| formula | case | method | V per cation [Å³] | lattice parameter ratio c/a | σ∥ (mean in-plane stress, tensile positive) [GPa] |
|---|---|---|---|---|---|
| Zn/Hf co-substituted AlN in the layered hexagonal phase, kept flat, with cation-site fractions of 16.7% and 16.7%, respectively | on a wurtzite-phase (0001) template at 0% epitaxial strain, single quasirandom Al₃₂Zn₈Hf₈N₄₈ supercell | r²SCAN+rVV10 | 20.62 | 1.435 | -24.9 |